Calculated properties

1. V2WMoS8 [Pmm2], +1.6% biaxial strain in the (010) plane: PBE+D3(BJ) electronic DOS in a window of about ±0.4 eV centered on the Fermi energy 0.456 states/eV per atom
2. Ru3RhCo2Al6 [Cmmm]: DFT-r2SCAN electronic DOS in a window of about ±0.4 eV centered on the Fermi energy 0.506 states/eV per atom
3. NbVWSe₈ [Cm]: DFT-r2SCAN electronic DOS in a window of about ±0.4 eV centered on the Fermi energy 0.285 states/eV per atom
4. orthorhombic MnNiGe [Pnma], +2.4% uniaxial strain along [010]: optB88-vdW electronic DOS in a window of about ±0.4 eV centered on the Fermi energy 0.552 states/eV per atom, electron spin polarization in an energy window around EF -36.08 %, largest single-site spin moment (m_max) 2.970 μB
5. Ti3CN2 [P21/m], -3% biaxial strain in the (001) plane, other dimensions held: DFT-PBE electronic DOS in a window of about ±0.4 eV centered on the Fermi energy 0.337 states/eV per atom, E_strain 39.39 meV atom⁻¹, average in-plane normal stress (+ tensile, − compressive) -22.69 GPa
6. Nb₂AsP [Cm]: DFT (LDA) electronic DOS in a window of about ±0.4 eV centered on the Fermi energy 0.274 states/eV per atom
7. In3Ga3N4Sb2 [P3m1]: DFT (LDA) electronic DOS in a window of about ±0.4 eV centered on the Fermi energy 0.244 states/eV per atom
8. Ru2Co2NiSi10 [R3m]: DFT-PBEsol electronic DOS in a window of about ±0.4 eV centered on the Fermi energy 0.343 states/eV per atom